First-principles data

A sheet of MoTe₂ (+4.8% uniaxial strain along a shortest lattice vector) was studied in DFT (r2SCAN), where its ionization potential (IP) equals 5.13 eV.

A sheet of GeSe (on the lattice of GeS) was studied in HSEsol, where its ionization potential (IP) equals 3.72 eV.

Within HSE06@PBE, a sheet of WMoS4 (+2% uniaxial strain in its plane, at right angles to a shortest lattice vector) is found to have an ionization potential (IP) of 5.97 eV.

Within DFT (r2SCAN), a sheet of ordered AlSe₀.₅S₀.₅ (+1% biaxial strain in its plane) is found to have an ionization potential (IP) of 6.14 eV.

A sheet of VSSe was studied in revPBE (remark: doubtful), where its ionization potential (IP) equals 5.25 eV.

A sheet of ordered Cd₀.₅Zn₀.₅Cl₂ was studied in HSE06@PBE, where its ionization potential (IP) equals 8.87 eV.

A sheet of ordered SnS₀.₅Se₀.₅ (on the lattice of Ge2SSe) was studied in LAK, where its ionization potential (IP) equals 4.35 eV.

A sheet of GeSSe (on the lattice of HfSSe) was studied in DFT-LDA (remark: doubtful), where its ionization potential (IP) equals 6.40 eV.